Q: What does r2SCAN+rVV10 give for the pristine monoclinic HfO2(-111) slab after adding 1.5 HF per nm² as adsorbate (in-plane supercell area: 1.31 nm2) (remark: from a provisional projection)?
A: The mean F-Hf ICOHP (added F bonded to 1 Hf) is -5.64 eV and the mean F-Hf bond order ICOBI (added F bonded to 1 Hf) is 0.62.